First-principles data

With MS0, we obtain for Pb₂CdSn₃S₆ in C2/m, No. 12 an average electron effective mass of 0.19 m_e.

With r2SCAN+D3(BJ)-ATM, we obtain for Hf3NbN3 in R3m an E_f of -1.5 eV per atom.

Calculations on PtTiNb₂S₈ in P3m1, No. 156 (+2.4% biaxial strain in the (0001) plane, other dimensions held) with r2SCAN+D3(BJ) yield a N(E) within ~0.4 eV of EF of 0.417 states/eV per atom, a strain energy per atom of 13.95 meV atom⁻¹ and an average in-plane stress (σxx + σyy)/2 (tensile > 0) of 4.537 GPa.

Calculations on Tl2SCl6 in Fm-3m with GGA-PBEsol (remark: without LO-TO splitting) yield a highest phonon wavenumber at q = 0 (without LO–TO splitting) of 341 cm-1.

Calculations on MgHf2C in R3m with r²SCAN yield an ab-plane electron-phonon resistivity at 300 K of 19.02 micro-ohm cm, a c-axis ρe-ph at 300 K of 59.81 micro-ohm cm, an electron-phonon coupling constant λ of 0.323 and an electron MFP at 300 K of 6.793 nm.

Calculations on Ca₂Ru in Fm3̄m, No. 225 with GGA-PBEsol yield a calculated bandgap of 0.0 eV.

Calculations on ZrNb₃C₂P₂ in P3m1, No. 156 (on the lattice of TiNb3C2P2) with BEEF-vdW yield a calculated bandgap of 0.0 eV.

With PET-OMat-S (machine-learned potential), we obtain for Mg₆LaZr in P4/mmm, No. 123 a c44 of 39.82 GPa, a ν (Hill average) of 0.242, a longitudinal sound velocity vl (polycrystalline) of 4.836 km/s, an isotropic aggregate VS of 2.823 km/s and a θD from elastic constants of 323.0 K.

With LDA (VWN), we obtain for ordered TaWS₃.₅Se₀.₅ in P3m1, No. 156 a calculated bandgap of 0.0 eV.

Calculations on pyrite-type SnO₂ (-0.5% uniaxial strain along [111]) with N12 (remark: without LO-TO splitting) yield a highest phonon wavenumber at q = 0 (without LO–TO splitting) of 643 cm-1. In the lab, unstrained SnO2 (rutile, P42/mnm) shows a highest zone-centre phonon of 777 cm⁻¹ (single crystal, B2g mode).

Calculations on Li2CdI4 in C2/m with PET-OMat-S (machine-learned potential) yield a K0 of 12 GPa.

With r2SCAN+D4, we obtain for In2Al2PSb2As in Pmm2 an E_f of -0.3 eV per atom.